DFT results

[RPBE//rev-vdW-DF2] reaction Ti(CH3CH(CH3)O)* → Ti* + CH3CH(CH3)O* on Si-terminated C54-TiSi2(111) (remark: this method puts whole depositions too far uphill): surface reaction energy ΔE, each adsorbate in its own cell = 1.27 eV
[r2SCAN+rVV10] clean (100)-oriented TiN surface, reaction pyridine → C5H4N* + H* (by C-H scission, with the H going to the surface's N), cell footprint 1.16 nm² (remark: its electronic state is in doubt): QTAIM charge of the reacting Ti atom at the transition state = 1.85 e, QTAIM charge of the reacting N atom at the transition state = -1.71 e, QTAIM charge of the reacting C atom at the transition state = 0.14 e, QTAIM charge of the reacting H atom at the transition state = 0.33 e
[harmonic transition-state theory on RPBE//rev-vdW-DF2] loss of one O atom from adsorbed OOH to the Cu(111) surface, leaving OH* and O*: decadic logarithm of the forward rate coefficient in s⁻¹ at 200 °C = 12.8, decadic logarithm of the forward rate coefficient in s⁻¹ at 300 °C = 12.8, decadic logarithm of the forward rate coefficient in s⁻¹ at 400 °C = 12.8, base-10 logarithm of the per-site reverse rate constant in s⁻¹ at 300 °C and unit coverages = -7.4
[ωB97M-V//ωB97X-D3(BJ)] gaseous SnH3(SiMe3), name: trihydrido(trimethylsilyl)tin (remark: not checked against measurements): vertical IE = 9.14 eV, adiabatic IE = 8.21 eV
[a collision-limit estimate on PBE0-D3(BJ)] gas-phase reaction SbBr2 → SbBr + Br (remark: not checked against measurements): log10 of an upper bound on the high-pressure rate constant in s⁻¹ at 200 °C = -14.0, log10 of an upper bound on the high-pressure rate constant in s⁻¹ at 300 °C = -8.9, log10 of an upper bound on the high-pressure rate constant in s⁻¹ at 400 °C = -5.3
[r2SCAN+rVV10] Hf(NEtMe)4 adsorbed on β-Si3N4(0001) with 6.0 NH2 and 6.0 NH per nm², coverage 0.67 per nm², intact (remark: not checked against measurements): electronic adsorption energy ΔE_ads, exothermic negative = -0.90 eV
[HSE] H interstitial in amorphous In-Ga-Zn-O (In:Ga:Zn = 3:1:1), mean over 13 sites with 3 In around the hydroxyl's O, Fermi level at the conduction band minimum, against ½H2 (remark: a learned potential made the glass; not checked against measurements): E_f (q = +1) = -0.88 eV
[r2SCAN-D4//ωB97X-D3(BJ)] gas-phase ion-pair formation e⁻ + SnMeI2 → SnI2⁻ + CH3⁺ + e⁻ (remark: not checked against measurements): thermochemical threshold at 0 K = 9.23 eV
[HSE] α-Al2O3 in R-3c, Ga migration by the vacancy mechanism, path: the lowest for long-range travel, on Al's site, paired with a vacancy of Al, charge -3 (remark: not checked against measurements): E_mig = 2.34 eV
[transition-state theory on r2SCAN-D4//PBE0-D3(BJ)] gas-phase reaction SiCl3(NHEt) → SiCl3(NH2) + C2H4 (remark: not checked against measurements): decadic logarithm of k∞ in s⁻¹ at a temperature of 200 °C = -18.3, decadic logarithm of k∞ in s⁻¹ at a temperature of 300 °C = -12.7, decadic logarithm of k∞ in s⁻¹ at a temperature of 400 °C = -8.8
[HSE06 on r2SCAN geometries] indium gallium oxide (amorphous, 3 In per 1 Ga), O atom (bonded to 2 In and 1 Ga; 3.23 Å from the defect) at an O vacancy (charge 0; the missing O was bonded to 3 In; nearest metals In at 1.8 Å, In at 2.2 Å, In at 2.3 Å, In at 2.8 Å and Ga at 3.8 Å) (remark: such values missed their lab check; a learned potential made the glass): ¹⁷O quadrupolar coupling constant C_Q = 5.03 MHz
[HSE06 on r2SCAN geometries] amorphous InGaZnO₄, Ga atom (neighbours O at 1.90, 1.91 and 2.01 Å; nearest metal Ga at 2.71 Å; 3.34 Å from the defect) with the most spin in its sphere at an O vacancy (charge +1; the missing O was bonded to 2 Ga and 1 Zn; nearest metals Ga at 1.1 Å, Zn at 2.1 Å, Ga at 2.8 Å, Ga at 3.0 Å and Ga at 3.2 Å) (remark: a learned potential made the glass; this form is never the stable one in HSE06): s-projected atomic spin population (PAW sphere) = 0.239 electrons, p-orbital spin population in the atom's PAW sphere = 0.132 electrons, d component of the site-projected spin magnetisation (PAW sphere) = -0.002 electrons
[HISS] monoclinic HfO2 in P21/c, interstitial Au, net spin 1 μB at charge +2 and 0 μB at charge +1 (remark: one charge is never the lowest (negative U); other motions may carry the capture; one vibration describes it poorly; such barriers missed their lab check, and real ones can be far lower): ΔE_b for e⁻ capture (Marcus), initial charge state +2 = 0.48 eV
[r2SCAN-D4//ωB97X-D3(BJ)] gas-phase dissociative attachment (e + TaO(NH₂)₂ → NH₂ + TaO(NH₂)⁻) (remark: not checked against measurements): thermochemical threshold at 0 K = 3.69 eV
[r2SCAN+rVV10] Mo(110) clean surface, reaction BCl3 → BCl2* + Cl* (dissociative adsorption), cell cross-section 1.12 nm² parallel to the surface: R(B-Cl) in the transition-state geometry, bond broken = 2.14 angstrom, lower bound on the size of the imaginary frequency along the reaction coordinate at the TS = 218 1/cm
[r2SCAN+rVV10] a shorted capacitor of wurtzite Al0.67Sc0.33N (0001) between NbO2-ended SrNbO3(001) electrodes, 8 cation planes thick, ordered alloy with zigzag chains of the rarer cation, cubic perovskite SrNbO3 strained to fit the film, abrupt single-domain model, polarity named as it started, at the interface that the polarization points away from (remark: not checked against measurements; the film didn't stay uniform, so its phase and any polarization are only the starting ones): areal density of contacts between aluminum in the film and niobium in the electrode = 9.6 per nm², smallest interatomic separation between film-side Al and electrode-side Nb = 2.96 angstrom, mean contact distance between the film's aluminum and the electrode's niobium atoms = 3.21 angstrom, areal density of contacts between scandium in the film and niobium in the electrode = 8.4 per nm², smallest interatomic separation between film-side Sc and electrode-side Nb = 3.02 angstrom, mean contact distance between the film's scandium and the electrode's niobium atoms = 3.41 angstrom